DFT results

cubic Li2PdAl (space group F-43m, no. 216); HSE06 (remark: not checked against measurements); ballistic-limit conductance per cross-sectional area, current crossing the (001) plane: 0.942 ×10¹⁵ S/m²; ballistic-limit conductance per cross-sectional area, current crossing the (110) plane: 0.895 ×10¹⁵ S/m²; ballistic-limit conductance per cross-sectional area, current crossing the (111) plane: 0.917 ×10¹⁵ S/m²; ballistic conductance per area, mean over all planes: 0.917 ×10¹⁵ S/m²